MS1 predicts that Ni substituting for Si (site 2 of 2) in 4H-SiC (P63mc) (1 in 16) (remark: doubtful: the moment doesn't fit the electron count, so bands are partly filled on this k-mesh) has a M_tot per cell of 1.668 μB and a largest atomic spin magnetic moment of 1.009 μB.
MS1 predicts that Au_Ga in 3R-silver gallate (sublattice concentration 1/7) has a M_tot per cell of 2 μB and a largest atomic spin magnetic moment of 0.812 μB.
r²SCAN predicts that Na substituting for Sr in SrSc2TiO6 (Pmn21) (1 in 4) has a M_tot per cell of 1 μB and a largest atomic spin magnetic moment of 0.591 μB.
WC gives In_Si in wurtzite-derived beryllium silicon nitride (sublattice concentration 1/8) (remark: doubtful: the moment doesn't fit the electron count, so bands are partly filled on this k-mesh) a M_tot per cell of 0.898 μB and a largest atomic spin magnetic moment of 0.082 μB.
PBEsol gives Br_Se in Mg4SeTe3 (R3m, No. 160) (sublattice concentration 1/4) (remark: doubtful) a M_tot per cell of 0.342 μB and a largest atomic spin magnetic moment of 0.011 μB.
TASK predicts that Ge_Al in Al2Te5 (C2/m, No. 12) (sublattice concentration 1/10) has a M_tot per cell of 0.986 μB and a largest atomic spin magnetic moment of 0.170 μB.
r2SCAN+rVV10 gives Al_Pb (site 2 of 3) in Pb4Hf3TiO12 (Pm, No. 6) (12.5% Al-doped) a M_tot per cell of 1 μB and a largest atomic spin magnetic moment of 0.679 μB.
HLE17 predicts that Au_Cu in elpasolite Rb2NaCuF6 (sublattice concentration 1/4) has a M_tot per cell of 4 μB and a largest atomic spin magnetic moment of 0.990 μB.
PBEsol predicts that v_Cd^{×} in ilmenite cadmium metastannate (40-site supercell) has a M_tot per cell of 2 μB and a largest atomic spin magnetic moment of 0.159 μB.
PBEsol gives Ba_Sr in Sr3ScCrO6 (R-3c, No. 167) (8.33% Ba-doped) (remark: not the ground state) a M_tot per cell of 12 μB and a largest atomic spin magnetic moment of 2.366 μB.
WC gives Li_Zn (site 3 of 3) in MgZn3S3Te (Pm, No. 6) (16.7% Li-doped) (remark: doubtful) a M_tot per cell of 0.250 μB and a largest atomic spin magnetic moment of 0.048 μB.
HSEsol gives v_Bi^{×} in FeBiO4 (I41md, No. 109) (36-site supercell) (remark: doubtful: the cells may be in different spin or electronic states, so their differences needn't come from the stated change) a M_tot per cell of 21 μB and a largest atomic spin magnetic moment of 3.533 μB.
PBEsol+D3(BJ) gives Br_O (site 1 of 6) in Bi2S3O12 (C2/c, No. 15) (sublattice concentration 1/24) a M_tot per cell of 1 μB and a largest atomic spin magnetic moment of 0.311 μB.
r²SCAN gives v_N^{×} in MgBe2N2 (P-3m1, No. 164) (45-site supercell) a M_tot per cell of 1 μB and a largest atomic spin magnetic moment of 0.077 μB.
PBEsol+U gives Co_V in kagome-staircase nickel orthovanadate (sublattice concentration 1/4) a M_tot per cell of 16 μB and a largest atomic spin magnetic moment of 3.049 μB.
revPBE0 predicts that Fe_Si in wurtzite-stannite Cu2CdSiS4 (sublattice concentration 1/4) has a M_tot per cell of 4 μB and a largest atomic spin magnetic moment of 3.782 μB.
r2SCAN+D4 gives v_Sr^{×} in strontium monofluorophosphate (P21/c, No. 14) (24-site supercell) a M_tot per cell of 2 μB and a largest atomic spin magnetic moment of 0.388 μB.
PBEsol gives Ir_Al in chalcopyrite copper aluminum sulfide (sublattice concentration 1/8) a M_tot per cell of 2 μB and a largest atomic spin magnetic moment of 0.742 μB.
PBEsol predicts that v_Ba^{×} in barium titanium oxide (Pm, No. 6) (30-site supercell) (remark: doubtful: the moment doesn't fit the electron count, so bands are partly filled on this k-mesh) has a M_tot per cell of 1.074 μB and a largest atomic spin magnetic moment of 0.091 μB.
r²SCAN gives Bi substituting for W in triclinic CuWO4 (P-1) (1 in 4) (remark: not the ground state) a M_tot per cell of 5 μB and a largest atomic spin magnetic moment of 0.901 μB.
LDA predicts that Al_As^{×} (next to 1 Al and 3 B) in GaAl2BAs4 (R3m, No. 160) (32-site supercell) (remark: doubtful: the moment doesn't fit the electron count, so bands are partly filled on this k-mesh) has a M_tot per cell of 0.899 μB and a largest atomic spin magnetic moment of 0.171 μB.
mTASK gives Mg_V^{×} in Mg2VO3 (C2/m, No. 12) (48-site supercell) (remark: doubtful: the run may have ended in a false, metastable or unconverged electronic or spin state) a M_tot per cell of 1 μB.
LDA+U predicts that S_F (site 1 of 3) in NiBiF5 (C2/c, No. 15) (sublattice concentration 1/20) (remark: not the ground state) has a M_tot per cell of 9 μB and a largest atomic spin magnetic moment of 1.773 μB.
HISS gives Ti substituting for Bi in AgBiSTe (P4/nmm) (1 in 8) a M_tot per cell of 0.992 μB and a largest atomic spin magnetic moment of 0.919 μB.